DFT results

1. In3N2As (space group Cm): WC calculated electronic band gap 0.0 eV
2. RuAu (space group Fddd): hybrid DFT (HSE06) calculated electronic band gap 0.0 eV
3. BiSb3Se6 (space group Pmn21): DD-r2SCANH calculated electronic band gap 1.3 eV
4. MnFe2Co3 (space group P4/mmm), under biaxial strain of +2.4% in the (110) plane: hybrid DFT (HSE06) calculated electronic band gap 0.0 eV